First-principles data

Task: estimate the harmonic transition-state theory on r²SCAN+rVV10//rev-vdW-DF2 result for the reaction Al(C2H5)3Cl* + ScCp2* → Sc(C2H5)Cp2* + Al(C2H5)2Cl* on Al/Sc-terminated Al3Sc(111) (remark: the same calculation in rev-vdW-DF2 missed its lab check on barriers; close to its periodic image, so may depend on the cell's size; only an estimate, as no saddle converged).
Answer: base-10 logarithm of the per-site forward rate constant in s⁻¹ at 200 °C and unit coverages 4.1, base-10 logarithm of the per-site forward rate constant in s⁻¹ at 300 °C and unit coverages 5.2, base-10 logarithm of the per-site forward rate constant in s⁻¹ at 400 °C and unit coverages 6.0 and log10 of the backward rate constant in site⁻¹ s⁻¹ at 300 °C and unit coverages 3.7

Q: What does harmonic transition-state theory on r²SCAN+rVV10//rev-vdW-DF2 give for the reaction CH2C(CH)OH* → CH2C(CH)O* + H* on Ru(10-15) (remark: the same calculation in rev-vdW-DF2 missed its lab check on barriers)?
A: The lg(k_fwd/s⁻¹) at 200 °C is 9.9, the lg(k_fwd/s⁻¹) at 300 °C is 10.5, the lg(k_fwd/s⁻¹) at 400 °C is 10.9 and the log10 of the backward rate constant in site⁻¹ s⁻¹ at 300 °C and unit coverages is 1.0.